Compound	Space group	Case	Method	Remark	Result
NiAs-type ScTe	-	-	PBEsol	-	D(E) averaged from about 0.2 eV below to about 0.2 eV above E_F 0.791 states/eV per atom; average v_F 3.137 10⁵ m/s; G_H 36.29 GPa; isotropic Young's modulus in the Voigt–Reuss–Hill (VRH) scheme 93.03 GPa; C11 98.80 GPa; C12 39.47 GPa
Na2MnTeO6	R3	spins ferromagnetic	r2SCAN	doubtful	m_e* 1.20 mₑ
tetragonal Ni5Au2Sn	I4/mmm	-	SevenNet-0 (machine-learned potential)	-	incompressibility 147 GPa
tetragonal DyCu2Ga2	I4/mmm	-	PBEsol+SOC	doubtful	D(E) averaged from about 0.2 eV below to about 0.2 eV above E_F 1.744 states/eV per atom